DFT results

Within BEEF-vdW on rev-vdW-DF2 geometries, an ordered monolayer of the thiol C10H5F17S (R-SH → RS* + ½ H2, R = 1H,1H,2H,2H-perfluorodecyl) on bare NiAl(110) (2.89 molecules per nm², 1 per cell) (remark: this kind of calculation missed its lab check; such changes were mostly too negative) is found to have a ΔΦ of 0.05 eV.
An O atom (bonded to H and C; donating an H bond to O) of intact adsorbed acetic acid on hydroxylated m-HfO2(-111) surface with terminal OH, bridging OH and H2O coverages of 2.3, 2.3 and 2.3 nm⁻² (coverage 0.76 per nm²) was studied in HSE06 ΔSCF on r²SCAN+rVV10 geometries (remark: its lab check passed, but had no case like this; at best metastable, as a reacted form is lower), where its O 1s binding energy (referenced to the vacuum level of the adsorbate-free surface, calibrated to one measured line) equals 538.09 eV and its XPS chemical shift of O 1s from the substrate component equals 3.36 eV.